AlCuNi6 (P4/mmm), under +1.8% shear between [001] and [110] by GGA-PBEsol => mean nearest-neighbour distance 2.457 angstrom, shortest Cu nearest-neighbour distance 2.452 angstrom, first-shell Cu bond distance (max.) 2.484 angstrom
MnCd3Te4 (Pmm2) by B3LYP => maximum local spin moment 4.422 μ_B